Computed values

- BaMo2O6 (space group #162): vdW-DF-C09 N(E) within ~0.4 eV of EF 0.493 states/eV per atom, spin polarization near the Fermi level 39.64 %, maximum spin magnetic moment on a single atom 0.734 μB
- MnFe2Ge3 (space group Cmmm): BEEF-vdW N(E) within ~0.4 eV of EF 0.683 states/eV per atom, spin polarization near the Fermi level -35.40 %, maximum spin magnetic moment on a single atom 2.073 μB